Q: What does DFT-HSE06 give for CaF2-type nickel disilicide (DFT-r2SCAN optimised crystal structure)?
A: The average carrier speed at the Fermi level is 9.28 ×10⁵ m/s.

Q: What does rev-vdW-DF2 give for MoCl4 adsorbed on Mo(110) precovered with 6.2 O per nm² (1.12 nm² cell) (remark: this method missed its lab check on clean surfaces; the layer rearranges into a higher form than its reference, and a lower one may exist; it may split as it lands)?
A: The energy of adsorption (negative = exothermic) is -4.70 eV.

Task: estimate the RPBE-D3//r²SCAN+rVV10 result for NH2 on the (0001) face of low-quartz SiO2 bearing 9.7 geminal silanol groups per nm² (intact molecule, surface coverage 0.70 nm^-2) (remark: the same calculation in r2SCAN+rVV10 missed its lab check).
Answer: adsorption energy, defined as E(adsorbate/surface) − E(surface) − E(free adsorbate) -0.35 eV

Q: What does r²SCAN+rVV10 on rescaled rev-vdW-DF2 geometries give for substitutional Mo at a site 2.2 Å below the W(110) surface (remark: the same calculation in rev-vdW-DF2 missed its lab check on pure metals)?
A: The E_sub (Mo replacing W, solid Mo and W as references) is -0.04 eV and the solute segregation energy (zero at the corresponding site 4.4 Å deep, negative where this site is more stable) is -0.01 eV.

Q: What does DFT-HSE06 give for Ge_S in 3R-molybdenum(IV) sulfide (at the 3a Wyckoff position, CN = 3 (Mo), d_avg = 2.40 Å, Δμi = 0 for all exchanged species, referenced to the pure elements) (remark: not checked against measurements)?
A: The ΔHf (EF = E_VBM + Eg/2) is 2.77 eV, the stable charge state q at midgap EF is -1 e, the defect formation energy of the -1 charge state for EF at the valence band edge is 3.44 eV and the defect formation energy of the -2 charge state for EF at the valence band edge is 4.30 eV.

Task: estimate the r²SCAN with half a core hole result for an O atom (neighbours Ga at 1.88 Å (which has 4 O), Ga at 1.92 Å (3 O), Zn at 1.98 Å (4 O), Zn at 2.19 Å (4 O); 2.12 Å from the defect) at an O vacancy (charge 0; the missing O was bonded to 1 In, 1 Ga and 1 Zn; nearest metals Ga at 1.5 Å, Zn at 1.8 Å, In at 1.8 Å, In at 3.4 Å and Zn at 3.4 Å) in melt-quenched amorphous InGaZnO4 (quench rate 3 K/ps) (1 eV broadening, energies calibrated against the measured ZnO peak) (remark: such values missed their lab check; a learned potential made the glass).
Answer: oxygen K-edge XAS onset (0.25 Mb cross-section threshold) 532.07 eV, O K-edge absorption centroid position in the 528–548 eV window 538.87 eV, E_peak (O K-edge XAS, peak 1 of 2) 537.6 eV and hν at the 2nd of 2 O K-edge absorption maxima 539.9 eV

Q: What does r²SCAN ΔSCF on r²SCAN+rVV10 geometries give for a surface Al atom (bonded to 6 Ni and 4 Al, and to O of the adsorbate; 0.1 Å above the adsorbate-free surface's top heavy atom; one of 2 alike) beside intact adsorbed HCHO on bare NiAl (110) substrate (adsorption density 1.08 nm⁻²) (remark: its lab check passed, but had no case like this; its calibration, in a metal, may not carry over)?
A: The binding energy Eb of the aluminum 2p3/2 level with respect to the Fermi energy after calibration to one experimental line is 72.83 eV.

Q: What does r²SCAN+rVV10 give for polar orthorhombic (Pca21) HfO2 with Si on 3.12% of the cation sites and Sn on 3.12% of the cation sites (stress-free, one quasi-random Hf30SiSnO64 cell)?
A: The average Born effective charge of Si is 4.36 e, the average Born effective charge of Hf is 5.19 e, the average Born effective charge of Sn is 4.52 e and the average Born effective charge of O is -2.57 e.

Task: estimate the r²SCAN+rVV10 result for AsH3 adsorbed on amorphous Si3N4 with 4.3 NH2 and 4.3 NH per nm² (coverage 0.86 per nm², intact) (remark: not checked against measurements; one small patch, and a learned potential made the glass; the surface is metastable, as it has a lower form).
Answer: adsorption energy, defined as E(adsorbate/surface) − E(surface) − E(free adsorbate) -0.36 eV

Q: What does ωB97M-V//ωB97X-D3(BJ) give for gaseous SiF3(OtBu) (name: (tert-butoxy)trifluorosilane)?
A: The energy of the relaxed cation relative to the cation at the neutral geometry is -0.96 eV.

Q: What does RPBE-D3//r²SCAN+rVV10 give for Hf(OMe)4 adsorbed on amorphous HfO2 with 6.7 OH per nm² (intact molecule, surface coverage 0.84 nm^-2) (remark: not checked against measurements; one small patch, and a learned potential made the glass; counts from the monomer, though the vapour can be largely dimers)?
A: The adsorption energy, defined as E(adsorbate/surface) − E(surface) − E(free adsorbate) is -2.19 eV.

Q: What does non-spin-polarized r²SCAN+rVV10//rev-vdW-DF2 in VASP give for the dissociation of adsorbed RuOF3 into adsorbed RuOF2 and F on Ru(0001) (remark: the same calculation in rev-vdW-DF2 missed its lab check; these minima needn't be the lowest)?
A: The forward reaction barrier relative to the local minimum directly before the TS is 0.091 eV and the ETS − E(local minimum just after the TS) is 0.592 eV.

Task: estimate the transition-state theory on ωB97M-V//r²SCAN+rVV10 result for the reaction O-Hf(C5H5)(NMe2)2* + H2O → O-Hf(C5H5)(NMe2)(OH)* + HNMe2 (co-reactant's ligand exchange; following O-H* + HfCp(NMe2)3 → O-Hf(C5H5)(NMe2)2* + HNMe2; the grafted Hf is bonded to two O of the surface) on hydroxylated monoclinic ZrO2(-111) with 4.5 bridging OH/nm² (periodic surface cell, 1.33 nm²) (remark: r2SCAN+rVV10 missed its lab check on barriers; a higher saddle may lie on the way; the barrier may be largely the molecule's release from another site).
Answer: log10(rate/s⁻¹) per free site from the gas at 1 Torr, 300 °C 4.1, log10(rate/s⁻¹) per free site from the gas at 1 Torr, 400 °C 3.7, log₁₀ of the first-order rate constant for reaction from the adsorbed state, in s⁻¹, at 100 °C 2.1, log₁₀ of the first-order rate constant for reaction from the adsorbed state, in s⁻¹, at 200 °C 4.3, log₁₀ of the first-order rate constant for reaction from the adsorbed state, in s⁻¹, at 300 °C 5.8 and log₁₀ of the first-order rate constant for reaction from the adsorbed state, in s⁻¹, at 400 °C 6.8

Task: estimate the transition-state theory on rev-vdW-DF2//r²SCAN+rVV10 (no better than guessing on published processes) result for the initial uptake of MoO2Cl2 after the inhibitor butanethiol (100 Pa; a layer with a one-molecule gap in each cell wherever it stays) on Si(100)-(2×1), with one OH and one H on each dimer, and every OH on the same side of the row versus amorphous HfO2 with 6.7 OH per nm² (precursor at 10 Pa) (remark: this method missed its lab check on sticking probabilities; first steps on ideal surfaces, not a film's selectivity; one patch of a glass that a learned potential made; the limits are for a further step that takes 1 s or no time; this approach missed its lab check on selectivity).
Answer: lower limit of log10 of the uptake rate on hydroxylated Si over that on HfO2 (250 °C) -3.7 and upper limit of log10 of the uptake rate on hydroxylated Si over that on HfO2 (250 °C) -2.5

Q: What does DFT-HSE06 give for a-InGaZnO (In:Ga:Zn = 3:2:1) with one O atom replaced by F (O site with Ga–O = 1.82 Å, Zn–O = 1.88 Å and In–O = 2.14 Å before defect formation) (remark: a learned potential made the glass; not checked against measurements; one site in one model)?
A: The ΔE_rxn of O vacancy filling (½F2 reference, charge 0 → +1, EF = EC, negative when favored) is -4.51 eV and the ΔE_rxn of O vacancy filling (½F2 reference, charge +2 → +1, EF = EC, negative when favored) is -4.47 eV.

Q: What does DFT-r2SCAN give for Si on Hf's site next to interstitial O in HfZrO4 (space group Pc) (an ordered alloy, in its lowest form at each charge) (remark: not checked against measurements)?
A: The lowest principal value of the elastic dipole tensor for q = -2, EF = E_VBM (positive = expansive) is -0.5 eV, the median eigenvalue of Pij for q = -2 and EF = Ev (positive = lattice expansion) is 5.7 eV and the highest principal component of the elastic dipole tensor, P_max (charge state -2, Fermi level at the valence band maximum, positive for expansion of the host) is 25.9 eV.

Task: estimate the a collision-limit estimate on ωB97M(2)//PBE0-D3(BJ) with Lindemann falloff result for the gas-phase reaction Cu(hfac)(cod) → Cu(cod) + hfac (cod: 1,5-cyclooctadiene, hfac: hexafluoroacetylacetonate) (remark: not checked against measurements).
Answer: upper-limit log10 k (k in s⁻¹) at 300 °C with 100 Pa of N2 as bath gas -25.4

Task: estimate the RPBE on rescaled PBEsol geometries result for the (113) surface of TiN (space group Fm-3m) (unreconstructed, vicinal to N-ended (111), lowest-energy edge termination in PBEsol at midway chemical potentials, whose least coordinated atom is N with 3 neighbours, with 0.33 fewer N atoms per period than the crystal and its terraces would have) (remark: not checked against measurements).
Answer: surface energy σ (chemical potentials midway between the pure elements' limits) 1.95 J/m^2

Q: What does DFT-r2SCAN give for aluminium nitride (space group P6_3mc) (B4 structure, fully relaxed (pure) shear in the (10-10)[0001] system)?
A: The ε⊥ (normal to the slip plane) at shear strain γ = 21% is -2.4 % and the ε⊥ (normal to the slip plane) at shear strain γ = 24.5% is -3.3 %.

Q: What does detailed balance with unit sticking on RPBE//rev-vdW-DF2 give for adsorbed TaF3 on Si-terminated TaSi2(10-12) (remark: the same calculation in rev-vdW-DF2 missed its lab check on binding energies; some starts fell apart, so it may be short-lived)?
A: The lg(k_des/s⁻¹) at T = 200 °C is -5.5, the lg(k_des/s⁻¹) at T = 300 °C is -1.6 and the lg(k_des/s⁻¹) at T = 400 °C is 1.1.

Task: estimate the TASK result for V_Si near the SiO2/Si(110) interface (1.0 Å on the Si side of interface 1, site with 1 O and 3 Si bonded neighbours) (remark: one site in one model; includes a wider rearrangement of the stack; the same calculation in HSE06 missed its lab check).
Answer: (+1/0) charge transition level above the Si VBM 0.02 eV and (0/-1) charge transition level above the Si VBM 0.77 eV

Q: What does DFT-r2SCAN give for Pd_Al in corundum (aluminium oxide) (total magnetization (μB): 0 for q = +1, 1 for q = 0) (remark: such values missed their lab check)?
A: The luminescence band width at 0 K for capture of an electron by the defect with charge +1 is 0.72 eV and the 0 K emission peak width (FWHM) for capture of a VBM hole by the 0 charge state is 0.68 eV.

Task: estimate the DFT-PBEsol result for the defect pyrochlore phase of CaHfO3 (at zero stress) (remark: not checked against measurements; the defect-pyrochlore cell is probably only metastable; the defect-pyrochlore cell is partly reconstructed; the defect-pyrochlore cell's phonons weren't tested).
Answer: total energy referenced to the perovskite polymorph 1077.5 meV per formula unit

Task: estimate the r²SCAN-D4/SMD//B3LYP-D4 with no outer waters result for the aqueous conversion of [In(C2H3O2)2(H2O)4]⁺ (octahedral, singlet, ligand bound by 2 carboxyl O) to [In(C2H3O2)2(H2O)5]⁺ (pentagonal bipyramidal, singlet, ligand bound by 2 carboxyl O) (balanced by liquid water; ligand, in any protonation state: acetate) (remark: not checked against measurements).
Answer: standard-state Gibbs free energy change (25 °C) 18.4 kJ/mol